Calculated properties

## Ag2HgSnTe3S (Cm)
G0W0 from r2SCAN, with spin-orbit coupling where it matters, at 300 K results
conduction-band density of states mass from G₀W₀: 0.10 m_0

## chalcopyrite ZnSiP2 (I-42d)
G0W0 from r2SCAN, with spin-orbit coupling where it matters, at 300 K results
conduction-band density of states mass from G₀W₀: 0.46 m_0

## pseudobrookite Sc2TiO5
G0W0 from r2SCAN, with spin-orbit coupling where it matters, at 300 K results
conduction-band density of states mass from G₀W₀: 9.94 m_0

## Cd4TeSe3 (I-42m), start: r²SCAN, carriers: electrons
G0W0 from r2SCAN, with spin-orbit coupling where it matters, at 300 K results
conduction-band density of states mass from G₀W₀: 0.11 m_0

## TiNb3O6 (R-3, no. 148)
G0W0 from r2SCAN, with spin-orbit coupling where it matters, at 300 K results
conduction-band density of states mass from G₀W₀: 6.01 m_0

## Ga4SnSb2Se (I-42m)
G0W0 from r2SCAN, with spin-orbit coupling where it matters, at 300 K results
conduction-band density of states mass from G₀W₀: 0.05 m_0

## tetragonal double perovskite Sr2CdWO6, start: r²SCAN, carriers: electrons
G0W0 from r2SCAN, with spin-orbit coupling where it matters, at 300 K results
conduction-band density of states mass from G₀W₀: 3.08 m_0

## indium titanate (In2TiO5) (Pnma, no. 62)
G0W0 from r2SCAN, with spin-orbit coupling where it matters, at 300 K results
conduction-band density of states mass from G₀W₀: 0.29 m_0